r2SCAN predicts that an extra Ag atom in hydrogenated amorphous silicon carbonitride (SiCN:H) with 39% H (charge 0, mean over cells' lowest sites) (remark: this method missed its lab check; the glass is a bond-switching model) has a nearest-neighbor distance of Ag of 2.31 Å.
r2SCAN gives an additional Ag atom in organosilicate glass (SiCOH) containing one CH3 group for every three Si (net charge +2, mean of per-cell minimum-energy sites) (remark: this method missed its lab check; the glass is a bond-switching model) a nearest-neighbor distance of Ag of 2.22 Å.
r2SCAN gives Ag_i at the Cd-core interstitial-type Frank partial in cadmium telluride (CdTe) (space group F-43m) (1/3⟨111⟩ partial dislocation, line along ⟨110⟩, fault in the (111) plane, core configuration of lowest energy found, periodic images of the defect 18.5 Å apart along the line) a d_NN(Ag) at the dislocation core, q = +1 of 2.71 Å, a Löwdin atomic charge of Ag at the dislocation core (defect charge state +1) of 0.33 e, a distance r from the core center, most stable site, charge state +1 of 1.0 Å and an excess Voronoi volume of its most stable site in the clean dislocation core, for charge state +1 of 0.3 %.